{"compound": "Al2 C2 Nb1 Zr3", "space_group": "P3m1, No. 156", "method": "HSE06", "mean density of states in a window of roughly ±0.2 eV centred on EF [states/eV per atom]": 0.292}
{"compound": "Ag1 As1 O3", "space_group": "R-3, No. 148", "system": "Ag-site Cu, 1 in 8", "method": "HSE06", "remark": "doubtful", "computed maximum gap around the Fermi energy [eV]": 1.317}
{"compound": "Sc2PdAu", "space_group": "P4/mmm", "method": "PBEsol", "formation energy per atom [eV per atom]": -0.86}
{"compound": "In2 Mg9 Sn1", "space_group": "P4/mmm, No. 123", "system": "neutral In self-interstitial, 24-atom cell", "method": "LDA", "mean density of states in a window of roughly ±0.4 eV centred on EF [states/eV per atom]": 0.382}
{"compound": "C6 Ti3 V1 Zr2", "space_group": "P4/mmm, No. 123", "system": "Ti-site Nb (site 2 of 2), 1 in 12", "method": "PET-OMAD-S (machine-learned potential)", "energy of substitution [eV]": -0.04}
{"compound": "Ag3 Cu4", "space_group": "I4/mmm, No. 139", "system": "(1 0 0) surface plane, 5.7 Å film", "method": "HSE12s", "remark": "doubtful: the cells may differ in a second way, such as a distortion that only some of them made, so their differences needn't come from the stated change", "WF [eV]": 4.16}
{"compound": "Cu1 Ti5", "space_group": "Cmmm, No. 65", "system": "(1 0 0) surface plane, 6.0 Å film", "method": "EAM (force field)", "γ_surf [J/m2]": 1.46}
{"compound": "O8 Rb1", "space_group": "P-1, No. 2", "method": "HSEsol", "mean density of states in a window of roughly ±0.4 eV centred on EF [states/eV per atom]": 0.193}
{"compound": "CoNiSi", "space_group": "Pnma", "system": "Mg substituting for Si, 1 in 8", "method": "HSE06", "remark": "doubtful: the average over energy may be far from the value at the Fermi level itself, and can even change the other way", "mean density of states in a window of roughly ±0.4 eV centred on EF [states/eV per atom]": 0.230}
{"compound": "Mg1 O7 Zn6", "space_group": "R3m, No. 160", "system": "neutral Zn vacancy (site 5 of 6), 42-atom cell", "method": "r2SCAN", "net spin magnetization integrated over the cell [μB]": 2, "maximum local spin moment [μB]": 0.370}
{"compound": "Se6 Sn2 Ta1", "system": "2D sheet", "method": "r2SCAN", "mean density of states in a window of roughly ±0.4 eV centred on EF [states/eV per atom]": 0.237}
{"compound": "Fe1 Ni3 V2 Zn6", "space_group": "I4mm, No. 107", "method": "r2SCAN", "remark": "doubtful", "average volume per atom [A^3/atom]": 12.6}
{"compound": "K2MgCl2I2", "space_group": "I4/mmm", "method": "HSE06", "lattice constant a [Å]": 5.052, "c [Å]": 17.94}
{"compound": "Zr5Ru4Cu", "space_group": "P4/mmm", "system": "(110) surface, 6.8 Å film", "method": "r2SCAN", "mean NN distance [Å]": 2.724, "film thickness measured between the outermost atomic centers [Å]": 4.702, "shortest interatomic distance [Å]": 2.621}
{"compound": "Mo1 N4 Ta1 W2", "space_group": "P-6m2, No. 187", "system": "(11-20) surface plane, 7.1 Å film", "method": "vdW-DF2", "remark": "doubtful: it includes the strain energy of another functional's geometry", "γ_surf [J/m2]": 2.03}
{"compound": "Fe7 Pt6", "space_group": "R-3m, No. 166", "method": "PBEsol", "lattice constant a [Å]": 4.755, "c [Å]": 25.96, "mass density [g/cm³]": 15.30, "mean NN distance [Å]": 2.498, "shortest interatomic distance [Å]": 2.365}